MACE-MPA-0 (machine-learned potential) predicts that Zr2SeS in Imma has a bulk modulus B0 of 57 GPa. MACE-MPA-0 (machine-learned potential) gives Mg2Ir2Si in P4/mbm a bulk modulus B0 of 134 GPa.